Calculated properties

PbZn$_{6}$S$_{6}$Se (R3m) was studied in r2SCAN+rVV10, where its formation energy equals -0.89 eV per atom.